crystal  symmetry  method  result
tetragonal intermetallic CrPt₁₂In₃  P4/mmm, tetragonal  r²SCAN  size of the spin moment per chromium atom with spin-orbit interaction included 2.98 μ_B
monoclinic Tl₂ScNpSe₄ (thallium scandium neptunium selenide)  P2/m, monoclinic  r2SCAN+rVV10  size of the spin moment per neptunium atom with spin-orbit interaction included 3.50 μ_B
rhombohedral K₃Ac₃US₈ (potassium actinium uranium sulfide)  R3̄m, rhombohedral  r2SCAN+rVV10  size of the spin moment per uranium atom with spin-orbit interaction included 1.79 μ_B
Ni2Au8Zn  C2/m  r²SCAN  size of the spin moment per nickel atom with spin-orbit interaction included 0.24 μ_B